{"formula": "Mn1 Pd6 Ti1", "sg": "P4/mmm, tetragonal", "case": "under 10 GPa pressure", "xc": "HSE06", "magnetic moment per atom [Bohr magnetons per atom]": 0.6}
{"formula": "In2Ge2O7", "sg": "Fd-3m", "xc": "GLLB-SC", "remark": "doubtful", "hole eff. mass (directional harmonic avg.) [m0]": 2.091}
{"formula": "C2 Pd1 Tb1", "sg": "Amm2, orthorhombic", "case": "constrained to the TbNiC2 lattice", "xc": "MS-B86bl", "D(E) averaged from about 0.2 eV below to about 0.2 eV above E_F [states/eV per atom]": 0.786, "⟨v_F⟩ [10⁵ m/s]": 1.508, "spin polarization around the Fermi energy [%]": -73.14, "largest local magnetic moment (spin contribution) [Bohr magnetons]": 5.739}
{"formula": "MoAu8", "sg": "I4/mmm", "xc": "PBEsol", "mass per unit volume [g/cc]": 18.23, "average distance from each atom to its closest neighbor [Å]": 2.833, "lattice parameter along the a axis [Å]": 8.807, "unit-cell edge length c [Å]": 3.928, "average Au-site bond length (12 nearest neighbors) [Å]": 2.888}
{"formula": "Al8 As1 N2 P3 Sb2", "sg": "C2, monoclinic", "case": "constrained to the Ga8N2AsP3Sb2 lattice", "xc": "evGW0@PBEsol", "calculated bandgap [eV]": 1.5}
{"formula": "Bi2 C15 O15 W3", "sg": "P-1, triclinic", "case": "under 1 GPa pressure", "xc": "vdW-DF3-opt2", "remark": "doubtful: the cell isn't fully relaxed", "calculated lowest direct bandgap [eV]": 1.962}
{"formula": "Rb2TaBr6", "sg": "Fm-3m", "xc": "r²SCAN", "formation energy [eV atom⁻¹]": -1.6}
{"formula": "lanthanum stannate", "sg": "Fd-3m, cubic", "case": "-2% uniaxial strain parallel to [001]", "xc": "PBEsol", "mean atomic volume [Å^3/atom]": 14}
{"formula": "Hg1 In4 P4 Se1", "sg": "R3m, rhombohedral", "case": "constrained to the HgIn4P4S lattice", "xc": "HSE06", "calculated lowest direct bandgap [eV]": 1.168}
{"formula": "Au1 Cl1 S2", "sg": "C2221, orthorhombic", "xc": "PET-OMat-S+D3(BJ) (machine-learned potential)", "mean atomic volume [Å^3/atom]": 24}
{"formula": "MgSc2Fe", "sg": "P4/mmm", "case": "+2% biaxial strain in the (001) plane", "xc": "AM05", "mean atomic volume [Å^3/atom]": 19}
{"formula": "Ba1 H5 Rh1 Sr1", "sg": "Imm2, orthorhombic", "case": "+2.4% strain along [100], no Poisson relaxation", "xc": "vdW-DF-cx", "remark": "doubtful", "hole eff. mass (directional harmonic avg.) [m0]": 1.965}
{"formula": "β-manganese dioxide", "xc": "r²SCAN", "magnetic moment per atom [Bohr magnetons per atom]": 0.0}
{"formula": "Ni4 Si4 Ti1 Zr2", "sg": "Imm2, orthorhombic", "xc": "r²SCAN", "lattice parameter along the a axis [Å]": 3.791, "lattice constant b [Å]": 6.368, "unit-cell edge length c [Å]": 12.48, "mass per unit volume [g/cc]": 6.367, "average distance from each atom to its closest neighbor [Å]": 2.411}
{"formula": "Hf1 N4 Ta2 Zr1", "sg": "R3m, rhombohedral", "case": "constrained to the HfZrV2N4 lattice", "xc": "PBEsol", "D(E) averaged from about 0.2 eV below to about 0.2 eV above E_F [states/eV per atom]": 0.330}
{"formula": "La8Sc2Sb2SeS3", "sg": "C2/m", "case": "on the lattice of La8Al2Sb2SeS3", "xc": "PBEsol", "D(E) averaged from about 0.4 eV below to about 0.4 eV above E_F [states/eV per atom]": 1.194}